{"formula": "CaTlSCl", "case": "free-standing 2D crystal, parallel-stacked bilayer, Tl on top of Cl", "xc": "HSE12s", "computed band gap [eV]": 1.4}
{"formula": "ZnSnO3", "case": "free-standing 2D crystal, parallel-stacked bilayer, O on top of Zn", "xc": "HSE06+D3(BJ)", "computed band gap [eV]": 0.3}